First-principles data

Calculations on cobaltous oxide in F-43m, cubic (up-up-down-down antiferromagnetic order) with DFT-PBEsol yield an average nearest-neighbor distance of 1.884 Å.

Calculations on InGa2 in I4/mmm, tetragonal (constrained to the InSn2 lattice) with DFT-PBEsol yield an average nearest-neighbor distance of 3.097 Å and a ⟨d_NN⟩ (Ga site, 12-fold coordination) of 3.286 Å.

Calculations on MnNi2 in P21/m (+3% uniaxial strain along [100], other dimensions held) with DFT-PBEsol yield an average nearest-neighbor distance of 2.466 Å, a minimum first-shell distance around Ni of 2.450 Å and a maximum first-shell bond length around nickel of 2.555 Å.

With DFT-PBEsol, we obtain for Li2EuGeS4 in I-42m (+1.5% biaxial strain in the (100) plane, other dimensions held) an average nearest-neighbor distance of 2.384 Å, a minimum first-shell distance around S of 2.231 Å and a maximum first-shell bond length around sulfur of 2.452 Å.

With DFT-r2SCAN, we obtain for ordered PbZnS1.75Se0.25 in P3m1, trigonal (constrained to the Pb4Cd4S7Se lattice) an average nearest-neighbor distance of 2.602 Å and a ⟨d_NN⟩ (Zn site, 4-fold coordination) of 2.503 Å.

With DFT-HSE06, we obtain for Ga2Al3AsSb4 in Cm (+2% uniaxial strain along [010], other dimensions held) an average nearest-neighbor distance of 2.601 Å, a minimum first-shell distance around Sb of 2.660 Å and a maximum first-shell bond length around antimony of 2.687 Å.

With DFT-r2SCAN, we obtain for Hf2CoAl4 in Cm, monoclinic (constrained to the Ti2CoAl4 lattice) an average nearest-neighbor distance of 2.542 Å.

With r2SCAN+D3(BJ), we obtain for ZrTi2Se6 in C2/m, monoclinic (+2% equibiaxial strain in (001), other strain components zero) an average nearest-neighbor distance of 2.574 Å, a minimum first-shell distance around Se of 2.535 Å and a maximum first-shell bond length around selenium of 2.684 Å.

Calculations on La2PdCdSb2O2 in P-4m2, tetragonal (constrained to the La2PdZnSb2O2 lattice) with DFT-r2SCAN yield an average nearest-neighbor distance of 2.582 Å and a ⟨d_NN⟩ (Cd site, 8-fold coordination) of 2.847 Å.

Calculations on Ca2GeF8 in C2/m, monoclinic (constrained to the Sr2GeF8 lattice) with DFT-r2SCAN yield an average nearest-neighbor distance of 1.984 Å and a ⟨d_NN⟩ (Ca site, 8-fold coordination) of 2.506 Å.

With DFT-r2SCAN, we obtain for Pd3C in R-3c (on the lattice of Ni3C) an average nearest-neighbor distance of 1.892 Å and a ⟨d_NN⟩ (Pd site, 2-fold coordination) of 1.892 Å.

Calculations on MnFe6 in C2/m, monoclinic (+3% axial strain along [010] at fixed cross-section) with DFT-PBEsol (remark: not the ground state; doubtful) yield an average nearest-neighbor distance of 2.396 Å, a minimum first-shell distance around Fe of 2.385 Å and a maximum first-shell bond length around iron of 2.484 Å.

With DFT-r2SCAN, we obtain for RbSbF4 in C2, monoclinic (constrained to the CsSbF4 lattice) an average nearest-neighbor distance of 2.146 Å and a ⟨d_NN⟩ (Rb site, 8-fold coordination) of 3.079 Å.

Calculations on CsLaSeTe in R3m (on the lattice of CsLaSTe) with DFT-HSE06 yield an average nearest-neighbor distance of 3.215 Å and a ⟨d_NN⟩ (Se site, 3-fold coordination) of 3.019 Å.

With DFT-PBEsol, we obtain for CsGdSe2 in P63/mmc, hexagonal (constrained to the CsGdS2 lattice) an average nearest-neighbor distance of 2.958 Å and a ⟨d_NN⟩ (Se site, 3-fold coordination) of 2.822 Å.

With DFT-r2SCAN, we obtain for Lu2ScO2 in I4/mmm (on the lattice of Lu2BiO2) an average nearest-neighbor distance of 2.432 Å and a ⟨d_NN⟩ (Sc site, 20-fold coordination) of 3.686 Å.

With DFT-PBEsol, we obtain for CoRh6Ni in I4/mmm, tetragonal (constrained to the CoRh6Pt lattice) an average nearest-neighbor distance of 2.660 Å and a ⟨d_NN⟩ (Ni site, 12-fold coordination) of 2.667 Å.

Calculations on ScMn2 in Fd-3m, cubic (constrained to the HoMn2 lattice) with DFT-PBEsol yield an average nearest-neighbor distance of 2.630 Å and a ⟨d_NN⟩ (Sc site, 16-fold coordination) of 2.948 Å.

Calculations on Cs4RbKSb2 in P-62m (on the lattice of Cs4RbKBi2) with DFT-HSE06 yield an average nearest-neighbor distance of 3.871 Å and a ⟨d_NN⟩ (Sb site, 11-fold coordination) of 4.069 Å.

Calculations on CdBiAsO5 in P-1 (+3% biaxial strain in the (001) plane, other dimensions held) with DFT-r2SCAN yield an average nearest-neighbor distance of 1.872 Å, a minimum first-shell distance around O of 1.690 Å and a maximum first-shell bond length around oxygen of 2.452 Å.

Calculations on AsTe in Fm-3m, cubic (+1% axial strain along [001] at fixed cross-section) with DFT-r2SCAN yield an average nearest-neighbor distance of 2.952 Å, a minimum first-shell distance around As of 2.952 Å and a maximum first-shell bond length around arsenic of 2.981 Å.

Calculations on YAu3O6 in P-1, triclinic (constrained to the ScAu3O6 lattice) with DFT-r2SCAN yield an average nearest-neighbor distance of 1.989 Å and a ⟨d_NN⟩ (Y site, 6-fold coordination) of 2.225 Å.

With DFT-r2SCAN, we obtain for WPd8 in I4/mmm (+1.2% shear strain between [100] and [001]) an average nearest-neighbor distance of 2.695 Å, a minimum first-shell distance around W of 2.710 Å and a maximum first-shell bond length around tungsten of 2.737 Å.

Calculations on Zr4CrFe3 in P4/mmm, tetragonal (constrained to the Ti4CrFe3 lattice) with DFT-PBEsol yield an average nearest-neighbor distance of 2.540 Å and a ⟨d_NN⟩ (Zr site, 8-fold coordination) of 2.546 Å.